DFT results

K2AuI in P21/m / r²SCAN+rVV10 / density 4.58 g/cm³ / energy above competing phases 40 meV/atom / cohesive energy 2.72 eV/atom
Bi7AlGe6O24 in R3 / r²SCANh / formation energy -1.66 eV per atom
Sc3Co7B2 in P63/mmc / r2SCAN / bulk modulus 164 GPa
TiZn2Ga(211) surface in P4/mmm / r2SCAN / work function 4.16 eV
As2SeS2 in P21/c / r²SCAN+rVV10 / density 4.00 g/cm³ / energy above competing phases -8 meV/atom / cohesive energy 3.17 eV/atom
zinc-blende Ge0.5Si0.5 in F-43m / r²SCAN+rVV10 / surface energy of the lowest termination of (001) 1.298 J/m² / work function of the lowest termination of (001) 4.86 eV
A15 Zr3Hg / r2SCAN / bulk modulus 110 GPa
Nd2InTe in Cmcm / r2SCAN / formation energy -1.20 eV per atom
Y7ScZr8N16 in P-1 / r2SCAN / density 6.48 g/cm³ / cohesive energy 6.83 eV/atom / states at Fermi level 0.224 per eV per atom
Mo24IrSi7 in Im-3, dilute Ir solute / r2SCAN / heat of solution of the dopant -0.19 eV / heat of solution of the dopant at saturation 0.49 eV / change of volume by one atom of the dopant 3.6 Å³ / binding energy of the dopant with a vacancy -0.08 eV
SrSiF6 (strontium silicofluoride) in R-3 / r2SCAN / electronic permittivity by r2SCAN 1.94
Ni5Ge2 in P63cm, Al in an interstitial position / PBEsol / binding energy of one added Al atom 0.65 eV / voltage for one added Al atom 0.22 V / volume that one added Al atom takes up 11.8 Å³ / change of the cell's net moment with one Al atom added 0.00 μB